Simulation summary

compound  symmetry  case  theory  result
TmCuS<sub>2</sub>  Pnma  -  r2SCAN  per-axis rms displacement of Tm atoms from equilibrium at 298 K 0.087 angstrom; per-axis rms displacement of Cu atoms from equilibrium at 298 K 0.128 angstrom; per-axis rms displacement of S atoms from equilibrium at 298 K 0.090 angstrom
BaGdFe2O5  Pmma  -  r2SCAN+U  energy above the ground-state hull 12 meV per atom; ρ<sub>calc</sub> 6.78 g/cm^3
ZnO  P6<sub>3</sub>mc  at 300 K  r2SCAN  median phonon mean free path for heat conduction 78 nm; median group speed of heat-conducting phonon modes 2.7 km/s; median phonon lifetime (heat-carrying modes) 31 ps
P-phase Cu<sub>2</sub>MoS<sub>4</sub>  -  holes  HSE06+SOC  peak thermoelectric power factor per relaxation time at 300 K 17 ×10¹⁰ W/(m K² s); peak thermoelectric power factor per relaxation time at 600 K 42 ×10¹⁰ W/(m K² s); peak thermoelectric power factor per relaxation time at 900 K 61 ×10¹⁰ W/(m K² s)